Compound & Symmetry & Functional & Bulk modulus K [GPa] \\
\hline
In7N2P4As & R3m & PET-OMat-S (machine-learned potential) & 64 \\
BaZn2Al3 & P6/mmm & PET-OMAD-S (machine-learned potential) & 60 \\
MoPd$_{3}$Se$_{8}$ & R$\bar{3}$ & SevenNet-l3i5 (machine-learned potential) & 87 \\
AgGa2AsSe2 & I-4m2 & PET-MAD-S 1.6 (machine-learned potential) & 56 \\
Ni$_{2}$PdS$_{4}$ & Cmmm & GGA-PBEsol & 88 \\
RbBa$_{2}$TaO$_{5}$ & Immm & HSE06 hybrid DFT & 87 \\
Sr3S2Se & P-3m1 & GGA-PBEsol & 50 \\
Ca$_{2}$Rh$_{2}$Mg & Immm & GGA-PBEsol & 69 \\
VFe$_{2}$ScN & P4/mmm & PET-OMat-S (machine-learned potential) & 109 \\
AuPd4In & P3m1 & GGA-PBEsol & 164 \\
GaSbO$_{4}$ & P2/c & MACE-MPA-0 (machine-learned potential) & 181 \\
CrGeF$_{6}$ & R$\bar{3}$ & MACE-MPA-0 (machine-learned potential) & 23 \\
CdZrNi2 & P4/mmm & SevenNet-l3i5 (machine-learned potential) & 115 \\
GaB$_{5}$P$_{6}$ & P31m & GGA-PBEsol & 150 \\
TiAg$_{2}$Zn & I4/mmm & PET-OMAD-S (machine-learned potential) & 119 \\
LiO$_{2}$Cl & C2/c & r2SCAN meta-GGA & 35 \\